First-principles data

the reaction CH3OH* → CH3* + OH* on Mo(110) precovered with 10.7 F per nm², 1.12 nm² cell
functional: r2SCAN+rVV10//rev-vdW-DF2
remark: the same calculation in rev-vdW-DF2 missed its lab check on clean surfaces' barriers; the layer has a lower arrangement that the search missed; counts from the reactant's rearranged layer; the top may be too high, as its layer is in a higher form than the reactant's; any barrier to entering the layer is left out
E$_{a}$,app (from the gas-phase reactant): -0.24 eV

reaction Ru(EtCp)2* → Ru(cyclo[C(CHCH3)CHCHCHCH])(EtCp)* + H* on Ru(0001) precovered with 7.5 NH per nm², 1.59 nm² cell
functional: r2SCAN+rVV10//rev-vdW-DF2
remark: the same calculation in rev-vdW-DF2 missed its lab check on clean surfaces' barriers; any barrier to entering the layer is left out
E$_{a}$,app (from the gas-phase reactant): -0.35 eV